Relaxed structures from a DFT study of these cases:
- the reaction Ti(CH3COO)2* + CH3COOH(g) → Ti(CH3COO)3* + H* (on O) at a top Ti atom (originally bonded to 5 O) on bare anatase TiO2(101)
- a top Ti atom (originally bonded to 5 O) carrying 2 CH3COO (the surface has 2 H on its O atoms) on bare anatase TiO2(101)
- a top Ti atom (originally bonded to 5 O) carrying 3 CH3COO (the surface has 3 H on its O atoms) on bare anatase TiO2(101)

They can include metastable forms and reference structures, such as a clean host or a free molecule. Learned potentials proposed many of the starting structures, and made any amorphous part.

A slab (C6H12O134Ti64), relaxed in r2SCAN+rVV10 with the first 48 atoms held:
216
Lattice="12.7285 0 0 -3.7716 12.1569 0 0 0 32.5" pbc="T T F"
O 11.499 0.903 6
O 6.255 2.423 6
O 1.01 3.942 6
O 8.494 5.462 6
O 3.249 6.982 6
O -1.995 8.501 6
O 5.488 10.021 6
O 0.244 11.54 6
O 8.688 0.63 6.66
O 3.443 2.15 6.66
O 10.927 3.67 6.66
O 5.682 5.189 6.66
O 0.438 6.709 6.66
O 7.922 8.229 6.66
O 2.677 9.748 6.66
O -2.568 11.268 6.66
Ti 2.732 0.33 6.878
Ti 10.216 1.849 6.878
Ti 4.971 3.369 6.878
Ti -0.273 4.889 6.878
Ti 7.211 6.408 6.878
Ti 1.966 7.928 6.878
Ti 9.45 9.448 6.878
Ti 4.205 10.967 6.878
Ti 12.449 0.203 7.408
O 1.151 1.494 7.402
Ti 7.205 1.722 7.408
O 8.635 3.014 7.402
Ti 1.96 3.242 7.408
O 3.39 4.533 7.402
Ti 9.444 4.762 7.408
O -1.854 6.053 7.402
Ti 4.199 6.281 7.408
O 5.63 7.573 7.402
Ti -1.045 7.801 7.408
O 0.385 9.092 7.402
Ti 6.439 9.32 7.408
O 7.869 10.612 7.402
Ti 1.194 10.84 7.408
O 2.624 12.132 7.402
O 10.98 1.286 8.378
O 5.735 2.806 8.378
O 0.491 4.326 8.378
O 7.974 5.845 8.378
O 2.73 7.365 8.378
O -2.515 8.884 8.378
O 4.969 10.404 8.378
O -0.276 11.924 8.378
O 9.788 4.511 9.447
O 4.542 6.029 9.441
O 1.534 10.587 9.45
O 7.552 1.464 9.458
O 2.306 2.986 9.463
O -0.705 7.547 9.456
O 6.781 9.07 9.458
O -3.707 12.112 9.455
Ti 11.387 0.991 10.324
Ti 6.143 2.494 10.307
Ti 0.91 4.017 10.324
Ti 8.383 5.558 10.319
Ti 3.12 7.068 10.303
Ti -2.102 8.585 10.317
Ti 5.373 10.103 10.325
Ti 0.129 11.627 10.313
O 4.702 1.225 10.383
O -0.543 2.745 10.383
O 6.941 4.261 10.373
O 1.692 5.781 10.384
O 9.172 7.313 10.382
O 3.93 8.82 10.383
O -1.318 10.348 10.38
O 6.17 11.864 10.381
O 2.375 0.597 10.941
O 9.857 2.115 10.936
O 4.615 3.628 10.927
O -0.631 5.151 10.933
O 6.854 6.675 10.932
O 1.604 8.188 10.923
O 9.088 9.717 10.938
O 3.846 11.229 10.939
Ti 8.446 0.809 11.015
Ti 3.19 2.337 11.026
Ti 10.671 3.865 10.986
Ti 5.438 5.366 10.969
Ti 0.175 6.891 11.017
Ti 7.664 8.43 11.004
Ti 2.419 9.934 11
Ti -2.828 11.459 10.996
O 6.993 1.872 11.848
O 9.241 4.933 11.838
O 3.978 6.425 11.83
O -1.26 7.962 11.844
O 0.979 11.012 11.838
O 12.226 0.361 11.853
O 1.759 3.397 11.858
O 6.223 9.492 11.854
O 5.756 5.121 12.925
O 2.728 9.684 12.946
O 8.777 0.564 12.993
O 3.532 2.09 13.002
O 10.999 3.614 12.954
O 0.503 6.655 12.973
O 7.986 8.192 12.976
O -2.496 11.227 12.959
Ti 4.277 6.186 13.733
Ti 12.572 0.132 13.816
Ti 7.321 1.621 13.762
Ti 2.112 3.132 13.825
O 8.14 3.383 13.832
Ti 9.575 4.694 13.803
Ti -0.912 7.713 13.805
O 5.109 7.943 13.849
Ti 6.545 9.235 13.829
Ti 1.31 10.764 13.784
O 5.9 0.352 13.88
O 0.655 1.866 13.882
O 2.901 4.883 13.9
O 10.368 6.439 13.872
O -0.124 9.473 13.862
O 7.364 10.986 13.914
O 0.566 4.271 14.385
Ti 6.644 4.484 14.431
O 8.058 5.798 14.408
O 2.793 7.282 14.395
O -2.449 8.842 14.415
O -0.194 11.874 14.449
O 11.065 1.237 14.467
O 5.823 2.742 14.45
Ti -0.87 3.006 14.48
Ti 8.849 7.562 14.5
Ti 3.613 9.038 14.486
O 5.042 10.349 14.467
Ti -1.639 10.586 14.476
Ti 4.387 1.459 14.592
Ti 1.35 6.007 14.558
Ti 5.88 12.087 14.575
O 10.441 4.052 15.341
O 5.215 5.548 15.287
O 2.18 10.151 15.318
O -3.05 11.649 15.35
O 8.197 1.025 15.355
O 2.966 2.511 15.395
O -0.069 7.078 15.352
O 7.391 8.575 15.37
O -0.451 2.798 16.428
O 7.044 4.237 16.38
O 9.232 7.318 16.446
O 3.843 8.73 16.386
O -1.294 10.298 16.422
O 4.763 1.161 16.542
O 1.663 5.686 16.476
O 6.199 11.87 16.552
H 3.961 7.843 16.833
Ti 8.408 0.763 17.249
Ti 5.404 5.444 17.175
O 1.048 8.589 17.343
Ti 2.473 9.856 17.269
O 3.3 11.632 17.307
O 1.864 0.989 17.43
Ti 3.34 2.28 17.437
O 9.314 2.554 17.351
Ti 10.78 3.828 17.392
O -1.19 5.572 17.414
Ti 0.288 6.813 17.397
O 6.564 6.864 17.42
Ti 7.639 8.28 17.404
O 8.456 10.179 17.378
Ti -2.73 11.43 17.364
O 4.134 3.98 17.458
O 3.957 6.453 17.591
Ti 7.824 3.675 17.835
Ti 0.323 2.227 17.921
Ti -0.525 9.74 17.921
Ti 9.978 6.771 17.953
O 12.289 0.419 18.093
Ti 5.525 0.587 18.14
O 7.046 1.884 18.099
Ti 2.575 5.237 18.053
O 0.991 10.945 18.133
Ti 7.137 11.292 18.096
O 1.828 3.38 18.184
O 9.252 4.923 18.174
O -1.211 7.937 18.198
O 6.176 9.433 18.306
O 11.711 3.117 18.799
O 1.218 6.209 18.832
O 8.712 7.737 18.831
O 3.357 9.285 18.78
O -1.829 10.69 18.79
O 9.351 0.14 18.879
O 4.25 1.612 18.915
O 6.352 4.508 18.867
H 5.716 3.862 19.208
Ti 4.928 9.085 19.611
H 5.109 12.107 19.705
O 3.579 5.337 19.966
O 7.64 10.908 20.027
O 2.778 12.086 19.996
O 4.617 7.309 20.201
C 4.347 6.102 20.57
C 3.014 11.038 20.614
O 4.231 10.585 20.746
C 7.508 9.97 20.864
H 1.973 9.231 21.041
O 6.474 9.252 20.963
H 9.461 9.276 21.147
H 0.953 10.705 21.069
C 1.926 10.286 21.315
H 6.121 5.679 21.62
C 5.047 5.643 21.81
C 8.668 9.7 21.769
H 4.742 4.635 22.078
H 9.043 10.636 22.179
H 2.095 10.356 22.392
H 4.84 6.338 22.624
H 8.402 9.002 22.557

A slab (C6H12O134Ti64), relaxed in r2SCAN+rVV10 with the first 48 atoms held:
216
Lattice="12.7285 0 0 -3.7716 12.1569 0 0 0 32.5" pbc="T T F"
O 11.499 0.903 6
O 6.255 2.423 6
O 1.01 3.942 6
O 8.494 5.462 6
O 3.249 6.982 6
O -1.995 8.501 6
O 5.488 10.021 6
O 0.244 11.54 6
O 8.688 0.63 6.66
O 3.443 2.15 6.66
O 10.927 3.67 6.66
O 5.682 5.189 6.66
O 0.438 6.709 6.66
O 7.922 8.229 6.66
O 2.677 9.748 6.66
O -2.568 11.268 6.66
Ti 2.732 0.33 6.878
Ti 10.216 1.849 6.878
Ti 4.971 3.369 6.878
Ti -0.273 4.889 6.878
Ti 7.211 6.408 6.878
Ti 1.966 7.928 6.878
Ti 9.45 9.448 6.878
Ti 4.205 10.967 6.878
Ti 12.449 0.203 7.408
O 1.151 1.494 7.402
Ti 7.205 1.722 7.408
O 8.635 3.014 7.402
Ti 1.96 3.242 7.408
O 3.39 4.533 7.402
Ti 9.444 4.762 7.408
O -1.854 6.053 7.402
Ti 4.199 6.281 7.408
O 5.63 7.573 7.402
Ti -1.045 7.801 7.408
O 0.385 9.092 7.402
Ti 6.439 9.32 7.408
O 7.869 10.612 7.402
Ti 1.194 10.84 7.408
O 2.624 12.132 7.402
O 10.98 1.286 8.378
O 5.735 2.806 8.378
O 0.491 4.326 8.378
O 7.974 5.845 8.378
O 2.73 7.365 8.378
O -2.515 8.884 8.378
O 4.969 10.404 8.378
O -0.276 11.924 8.378
O 9.788 4.511 9.448
O 4.54 6.027 9.441
O 7.552 1.465 9.458
O 2.307 2.986 9.464
O -0.704 7.547 9.456
O 6.781 9.07 9.455
O 1.535 10.587 9.451
O -3.707 12.111 9.455
Ti 11.388 0.993 10.323
Ti 6.141 2.494 10.307
Ti 0.911 4.017 10.325
Ti 8.383 5.556 10.319
Ti 3.12 7.069 10.302
Ti -2.101 8.584 10.316
Ti 5.372 10.104 10.323
Ti 0.13 11.626 10.314
O 4.702 1.224 10.384
O -0.544 2.747 10.383
O 6.94 4.26 10.372
O 1.693 5.781 10.384
O 9.173 7.312 10.38
O 3.931 8.821 10.383
O -1.318 10.348 10.38
O 6.171 11.865 10.38
O 2.375 0.597 10.938
O 9.858 2.115 10.936
O 4.615 3.625 10.932
O -0.631 5.151 10.934
O 6.852 6.674 10.925
O 1.605 8.188 10.923
O 9.089 9.716 10.939
O 3.848 11.229 10.939
Ti 8.447 0.811 11.012
Ti 3.189 2.336 11.029
Ti 10.671 3.866 10.989
Ti 5.438 5.366 10.968
Ti 0.177 6.89 11.018
Ti 7.665 8.427 10.998
Ti 2.42 9.934 11.002
Ti -2.827 11.459 10.995
O 6.994 1.869 11.847
O 9.235 4.931 11.84
O 3.981 6.427 11.83
O -1.261 7.962 11.843
O 0.979 11.011 11.841
O 12.229 0.364 11.852
O 1.759 3.398 11.859
O 6.225 9.492 11.851
O 5.761 5.125 12.924
O 2.73 9.685 12.949
O 8.779 0.565 12.992
O 3.523 2.082 13.007
O 10.996 3.615 12.954
O 0.505 6.658 12.972
O 7.982 8.178 12.968
O -2.493 11.231 12.959
Ti 4.277 6.189 13.73
Ti 12.573 0.135 13.814
Ti 7.315 1.619 13.76
Ti 2.116 3.133 13.829
O 8.138 3.381 13.837
Ti 9.571 4.691 13.807
Ti -0.912 7.712 13.802
Ti 6.546 9.241 13.82
Ti 1.31 10.763 13.788
O 5.901 0.346 13.885
O 0.659 1.867 13.887
O 2.9 4.887 13.894
O 10.365 6.438 13.869
O 5.113 7.944 13.853
O -0.124 9.473 13.863
O 7.362 10.993 13.902
O 5.814 2.739 14.423
O 0.566 4.274 14.383
Ti 6.638 4.48 14.432
O 8.057 5.79 14.438
O 2.795 7.284 14.397
O -2.45 8.843 14.405
O 11.066 1.238 14.467
Ti -0.867 3.009 14.481
Ti 8.85 7.563 14.492
Ti 3.616 9.039 14.488
O 5.046 10.351 14.467
Ti -1.64 10.585 14.476
O -0.193 11.873 14.459
Ti 4.385 1.458 14.601
Ti 1.352 6.007 14.562
Ti 5.879 12.093 14.569
O 10.44 4.051 15.342
O 5.207 5.541 15.283
O -0.071 7.081 15.35
O 2.181 10.147 15.324
O -3.054 11.645 15.349
O 8.191 1.02 15.356
O 2.978 2.527 15.402
O 7.411 8.603 15.355
O -0.448 2.799 16.421
O 6.977 4.171 16.388
O 9.235 7.337 16.442
O 3.85 8.734 16.387
O -1.297 10.294 16.422
O 4.777 1.174 16.549
O 1.662 5.687 16.475
O 6.198 11.875 16.559
H 3.97 7.845 16.832
Ti 8.416 0.75 17.247
Ti 5.402 5.452 17.172
O 9.307 2.551 17.343
O 6.516 6.936 17.341
O 1.048 8.586 17.347
Ti 2.475 9.849 17.273
O 3.305 11.626 17.319
O 1.864 0.996 17.415
Ti 10.765 3.832 17.39
O -1.192 5.574 17.401
Ti 0.284 6.809 17.391
Ti 7.642 8.299 17.382
O 8.46 10.185 17.39
Ti -2.722 11.445 17.363
Ti 3.355 2.288 17.451
O 4.181 3.977 17.515
O 3.946 6.45 17.58
Ti 7.788 3.63 17.837
Ti 0.324 2.236 17.914
Ti 9.972 6.759 17.943
Ti -0.531 9.735 17.922
O 12.293 0.428 18.095
O 7.035 1.889 18.122
Ti 2.575 5.239 18.064
O 0.995 10.936 18.133
Ti 7.143 11.301 18.108
Ti 5.512 0.577 18.156
O 1.837 3.386 18.172
O 9.26 4.912 18.154
O -1.222 7.936 18.199
O 6.181 9.454 18.315
O 11.71 3.123 18.793
O 1.206 6.203 18.829
O 8.665 7.676 18.829
O 3.362 9.257 18.786
O -1.822 10.7 18.79
O 9.355 0.151 18.887
O 4.205 1.549 18.922
O 6.537 4.771 18.874
H 6.995 5.558 19.204
Ti 4.935 9.084 19.611
H 5.105 12.113 19.707
O 3.518 5.388 19.97
O 7.647 10.924 20.038
O 2.777 12.075 19.998
O 4.703 7.282 20.183
C 4.315 6.113 20.58
C 3.011 11.033 20.627
O 4.226 10.572 20.753
H 1.849 9.289 20.873
C 7.516 9.983 20.872
O 6.486 9.26 20.967
H 9.527 9.452 21.162
H 0.973 10.805 21.234
C 1.921 10.282 21.324
C 8.673 9.727 21.786
C 4.893 5.651 21.882
H 5.954 5.895 21.921
H 4.728 4.585 22.01
H 8.936 10.65 22.303
H 2.187 10.146 22.374
H 8.449 8.937 22.496
H 4.404 6.198 22.691

A slab (C6H12O134Ti64), relaxed in r2SCAN+rVV10 with the first 48 atoms held:
216
Lattice="12.7285 0 0 -3.7716 12.1569 0 0 0 32.5" pbc="T T F"
O 11.499 0.903 6
O 6.255 2.423 6
O 1.01 3.942 6
O 8.494 5.462 6
O 3.249 6.982 6
O -1.995 8.501 6
O 5.488 10.021 6
O 0.244 11.54 6
O 8.688 0.63 6.66
O 3.443 2.15 6.66
O 10.927 3.67 6.66
O 5.682 5.189 6.66
O 0.438 6.709 6.66
O 7.922 8.229 6.66
O 2.677 9.748 6.66
O -2.568 11.268 6.66
Ti 2.732 0.33 6.878
Ti 10.216 1.849 6.878
Ti 4.971 3.369 6.878
Ti -0.273 4.889 6.878
Ti 7.211 6.408 6.878
Ti 1.966 7.928 6.878
Ti 9.45 9.448 6.878
Ti 4.205 10.967 6.878
Ti 12.449 0.203 7.408
O 1.151 1.494 7.402
Ti 7.205 1.722 7.408
O 8.635 3.014 7.402
Ti 1.96 3.242 7.408
O 3.39 4.533 7.402
Ti 9.444 4.762 7.408
O -1.854 6.053 7.402
Ti 4.199 6.281 7.408
O 5.63 7.573 7.402
Ti -1.045 7.801 7.408
O 0.385 9.092 7.402
Ti 6.439 9.32 7.408
O 7.869 10.612 7.402
Ti 1.194 10.84 7.408
O 2.624 12.132 7.402
O 10.98 1.286 8.378
O 5.735 2.806 8.378
O 0.491 4.326 8.378
O 7.974 5.845 8.378
O 2.73 7.365 8.378
O -2.515 8.884 8.378
O 4.969 10.404 8.378
O -0.276 11.924 8.378
O 9.787 4.509 9.449
O 4.541 6.029 9.441
O 7.553 1.465 9.461
O 2.307 2.987 9.463
O -0.702 7.549 9.453
O 6.781 9.07 9.455
O 1.536 10.586 9.455
O -3.707 12.111 9.455
Ti 11.388 0.991 10.324
Ti 6.143 2.493 10.308
Ti 0.913 4.014 10.325
Ti 8.379 5.551 10.32
Ti 3.125 7.066 10.313
Ti -2.103 8.591 10.316
Ti 5.361 10.11 10.311
Ti 0.143 11.62 10.304
O 4.701 1.226 10.381
O -0.544 2.746 10.383
O 6.941 4.259 10.374
O 1.693 5.78 10.383
O 9.172 7.312 10.376
O 3.933 8.821 10.389
O -1.317 10.348 10.38
O 6.171 11.863 10.382
O 2.373 0.599 10.938
O 9.858 2.115 10.939
O 4.615 3.627 10.929
O -0.632 5.151 10.928
O 6.852 6.674 10.926
O 1.606 8.186 10.929
O 9.091 9.715 10.939
O 3.85 11.23 10.937
Ti 8.447 0.813 11.019
Ti 3.189 2.333 11.026
Ti 10.673 3.867 10.987
Ti 5.43 5.367 10.969
Ti 0.176 6.889 11.005
Ti 7.672 8.421 10.987
Ti 2.424 9.928 11.037
Ti -2.82 11.465 10.995
O 9.238 4.935 11.842
O 3.983 6.422 11.835
O -1.264 7.954 11.841
O 6.223 9.49 11.848
O 0.972 11.02 11.838
O 12.229 0.362 11.853
O 6.992 1.868 11.851
O 1.757 3.395 11.859
O 5.768 5.124 12.922
O 8.778 0.564 12.995
O 3.532 2.088 13.002
O 11.001 3.62 12.953
O 0.501 6.648 12.967
O 7.984 8.181 12.971
O 2.723 9.702 12.958
O -2.495 11.228 12.961
Ti 12.572 0.127 13.815
Ti 7.32 1.621 13.767
Ti 2.118 3.13 13.83
O 8.141 3.38 13.835
Ti 9.559 4.677 13.808
Ti 4.297 6.18 13.766
Ti -0.911 7.724 13.795
Ti 6.508 9.251 13.768
O -0.134 9.477 13.842
Ti 1.325 10.755 13.773
O 5.906 0.345 13.893
O 0.658 1.863 13.885
O 2.9 4.882 13.896
O 10.361 6.441 13.881
O 5.118 7.937 13.861
O 7.364 10.986 13.901
O 5.822 2.738 14.438
O 0.568 4.27 14.398
Ti 6.621 4.491 14.436
O 8.06 5.792 14.446
O 2.796 7.275 14.396
O -2.447 8.843 14.415
O -0.202 11.882 14.445
O 11.067 1.234 14.46
Ti -0.864 3.004 14.474
Ti 1.356 6.01 14.533
Ti 8.865 7.557 14.475
O 5.044 10.351 14.455
Ti -1.629 10.597 14.475
Ti 4.386 1.452 14.59
Ti 3.62 9.022 14.584
Ti 5.884 12.09 14.575
O 10.428 4.029 15.34
O 5.217 5.52 15.295
O -0.054 7.095 15.341
O 2.116 10.14 15.335
O 8.204 1.023 15.363
O 2.973 2.51 15.398
O 7.381 8.606 15.359
O -3.056 11.638 15.356
O -0.458 2.777 16.419
O 6.996 4.192 16.398
O 3.833 8.752 16.382
O -1.272 10.307 16.426
O 4.775 1.164 16.548
O 1.669 5.701 16.48
O 9.222 7.378 16.46
O 6.216 11.856 16.552
H 3.91 7.326 17.12
Ti 7.519 8.33 17.249
Ti 2.542 9.809 17.229
Ti 8.416 0.757 17.253
Ti 5.521 5.297 17.261
O -1.223 5.594 17.325
O 6.504 6.924 17.344
O 3.315 11.599 17.314
O 1.87 0.992 17.43
Ti 3.356 2.257 17.445
O 9.34 2.519 17.386
Ti 10.726 3.77 17.38
Ti 0.294 6.825 17.368
O 1.053 8.569 17.378
O 8.482 10.159 17.421
Ti -2.721 11.424 17.367
O 4.12 3.995 17.476
O 3.973 6.448 17.592
Ti 0.312 2.222 17.913
Ti 7.74 3.679 17.926
Ti 10.054 6.711 17.863
Ti -0.499 9.758 17.926
O 12.297 0.416 18.091
Ti 5.525 0.554 18.146
O 7.053 1.853 18.112
Ti 2.516 5.198 18.066
O 0.998 10.936 18.15
Ti 7.143 11.292 18.103
O 1.821 3.382 18.182
O 9.278 4.917 18.164
O -1.245 7.932 18.194
O 6.181 9.434 18.274
O 11.717 3.13 18.791
O 6.472 4.644 18.776
O 1.163 6.164 18.828
O 3.382 9.22 18.81
O -1.815 10.688 18.795
O 9.358 0.121 18.882
O 4.228 1.559 18.913
O 8.615 7.613 18.917
H 8.027 7.032 19.418
Ti 4.936 9.045 19.613
H 5.11 12.093 19.705
O 3.528 5.368 19.925
O 7.627 10.921 20.039
O 2.834 12.041 20.009
O 4.721 7.248 20.221
C 4.38 6.039 20.526
C 3.051 10.997 20.638
H 1.829 9.287 20.828
O 4.264 10.52 20.772
O 6.552 9.183 20.933
C 7.542 9.96 20.856
H 9.575 9.511 21.145
C 1.949 10.253 21.325
H 1.019 10.813 21.274
H 4.972 4.37 21.711
C 5.07 5.451 21.718
H 6.115 5.752 21.725
C 8.71 9.749 21.769
H 8.938 10.681 22.287
H 2.227 10.059 22.362
H 8.52 8.951 22.48
H 4.602 5.855 22.619

A slab (C6H12O134Ti64), relaxed in r2SCAN+rVV10 with the first 48 atoms held:
216
Lattice="12.7285 0 0 -3.7716 12.1569 0 0 0 32.5" pbc="T T F"
O 11.499 0.903 6
O 6.255 2.423 6
O 1.01 3.942 6
O 8.494 5.462 6
O 3.249 6.982 6
O -1.995 8.501 6
O 5.488 10.021 6
O 0.244 11.54 6
O 8.688 0.63 6.66
O 3.443 2.15 6.66
O 10.927 3.67 6.66
O 5.682 5.189 6.66
O 0.438 6.709 6.66
O 7.922 8.229 6.66
O 2.677 9.748 6.66
O -2.568 11.268 6.66
Ti 2.732 0.33 6.878
Ti 10.216 1.849 6.878
Ti 4.971 3.369 6.878
Ti -0.273 4.889 6.878
Ti 7.211 6.408 6.878
Ti 1.966 7.928 6.878
Ti 9.45 9.448 6.878
Ti 4.205 10.967 6.878
Ti 12.449 0.203 7.408
O 1.151 1.494 7.402
Ti 7.205 1.722 7.408
O 8.635 3.014 7.402
Ti 1.96 3.242 7.408
O 3.39 4.533 7.402
Ti 9.444 4.762 7.408
O -1.854 6.053 7.402
Ti 4.199 6.281 7.408
O 5.63 7.573 7.402
Ti -1.045 7.801 7.408
O 0.385 9.092 7.402
Ti 6.439 9.32 7.408
O 7.869 10.612 7.402
Ti 1.194 10.84 7.408
O 2.624 12.132 7.402
O 10.98 1.286 8.378
O 5.735 2.806 8.378
O 0.491 4.326 8.378
O 7.974 5.845 8.378
O 2.73 7.365 8.378
O -2.515 8.884 8.378
O 4.969 10.404 8.378
O -0.276 11.924 8.378
O 2.302 2.991 9.446
O 9.79 4.509 9.447
O 4.54 6.034 9.44
O 7.553 1.459 9.46
O -0.701 7.546 9.459
O 6.78 9.07 9.456
O 1.541 10.584 9.457
O -3.71 12.111 9.45
Ti 11.383 0.987 10.322
Ti 6.149 2.494 10.312
Ti 0.894 4.03 10.321
Ti 8.387 5.558 10.32
Ti 3.121 7.074 10.303
Ti -2.098 8.582 10.319
Ti 5.369 10.099 10.327
Ti 0.138 11.619 10.323
O 4.706 1.223 10.381
O -0.549 2.746 10.378
O 6.945 4.26 10.373
O 1.689 5.787 10.382
O 9.179 7.309 10.385
O 3.928 8.822 10.385
O -1.313 10.345 10.38
O 6.167 11.861 10.38
O 2.375 0.597 10.923
O 9.856 2.111 10.94
O 4.616 3.63 10.91
O -0.631 5.151 10.942
O 6.856 6.675 10.921
O 1.606 8.19 10.937
O 9.089 9.715 10.929
Ti 8.442 0.808 11.017
Ti 3.186 2.339 10.981
Ti 10.667 3.858 10.987
Ti 5.44 5.367 10.962
Ti 0.178 6.896 11.025
Ti 7.666 8.429 10.999
Ti 2.413 9.94 11.019
O 3.847 11.226 10.958
Ti -2.823 11.458 10.986
O 12.225 0.356 11.849
O 1.754 3.399 11.84
O 9.242 4.927 11.84
O 3.98 6.432 11.831
O -1.254 7.966 11.849
O 0.986 11.004 11.847
O 7.006 1.874 11.851
O 6.222 9.483 11.854
O 3.523 2.1 12.947
O 5.763 5.129 12.911
O -2.494 11.221 12.944
O 8.787 0.557 13.006
O 10.999 3.6 12.954
O 0.513 6.656 12.983
O 7.99 8.185 12.968
O 2.734 9.671 12.985
Ti 4.284 6.195 13.729
Ti 12.572 0.118 13.807
Ti 7.346 1.609 13.778
Ti 2.087 3.15 13.802
Ti 9.587 4.691 13.807
Ti -0.897 7.711 13.817
Ti 6.547 9.219 13.827
Ti 1.344 10.744 13.834
O 5.914 0.345 13.859
O 0.651 1.858 13.867
O 8.165 3.365 13.85
O 2.895 4.895 13.883
O 10.385 6.431 13.875
O 5.108 7.941 13.866
O -0.1 9.464 13.876
O 7.365 10.977 13.909
O 5.826 2.744 14.393
O 0.566 4.265 14.381
Ti 6.651 4.476 14.41
O 8.067 5.791 14.395
O 2.807 7.281 14.45
O -2.439 8.84 14.404
O -0.191 11.877 14.402
O 11.069 1.221 14.481
Ti 4.38 1.466 14.47
Ti -0.87 2.989 14.48
Ti 8.862 7.558 14.49
Ti 3.609 9.047 14.545
O 5.05 10.336 14.488
Ti -1.623 10.586 14.456
Ti 1.361 6.009 14.571
Ti 5.883 12.07 14.589
O 2.972 2.508 15.344
O 10.459 4.053 15.347
O 5.228 5.526 15.268
O -3.035 11.63 15.334
O 8.187 0.984 15.387
O -0.053 7.094 15.369
O 7.405 8.567 15.362
O 2.209 10.172 15.379
O 4.777 1.162 16.416
O -0.447 2.773 16.425
O 7.042 4.202 16.362
O 9.251 7.302 16.427
O -1.234 10.304 16.402
O 1.639 5.648 16.472
O 3.884 8.735 16.454
O 6.218 11.83 16.565
H 3.98 7.819 16.859
Ti 5.413 5.435 17.155
Ti 8.494 0.754 17.291
O 9.324 2.54 17.338
Ti -2.705 11.409 17.344
O 1.878 0.972 17.375
Ti 3.318 2.281 17.383
Ti 10.798 3.823 17.391
O 4.14 3.958 17.422
O -1.167 5.555 17.441
Ti 0.315 6.808 17.416
O 6.576 6.844 17.383
Ti 7.651 8.268 17.397
O 1.12 8.574 17.425
Ti 2.57 9.819 17.43
O 8.502 10.153 17.35
O 3.934 6.418 17.516
O 3.375 11.606 17.458
Ti 7.827 3.662 17.821
Ti 5.527 0.602 17.918
Ti 0.319 2.183 17.914
Ti 9.998 6.764 17.933
Ti -0.477 9.746 17.905
Ti 2.588 5.2 18.036
O 12.33 0.379 18.095
O 7.065 1.85 18.131
O 9.256 4.908 18.147
O 1.047 10.959 18.148
Ti 7.167 11.225 18.114
O 1.841 3.34 18.168
O -1.191 7.942 18.156
O 6.243 9.412 18.332
O 4.287 1.574 18.814
O 11.72 3.09 18.795
O 6.351 4.477 18.845
O 1.244 6.176 18.834
O 8.73 7.717 18.816
O -1.788 10.677 18.771
O 9.487 0.227 18.9
O 3.444 9.276 18.937
H 5.713 3.823 19.168
Ti 5.037 8.949 19.719
H 5.299 12.106 19.737
O 3.583 5.27 19.933
O 4.892 7.075 19.915
O 7.699 10.847 20.027
C 4.369 6.052 20.5
O 4.703 10.811 20.695
C 7.703 9.833 20.791
O 6.73 9.043 20.918
H 9.776 9.503 20.885
C 8.946 9.596 21.588
O 4.095 8.984 21.674
C 4.135 10.239 21.685
C 4.777 5.816 21.916
H 5.859 5.919 21.998
H 8.856 8.703 22.2
H 9.147 10.471 22.208
H 4.44 4.843 22.261
H 4.333 6.608 22.523
H 2.443 11.103 22.588
C 3.518 11.043 22.777
H 3.926 12.05 22.798
H 3.658 10.544 23.733
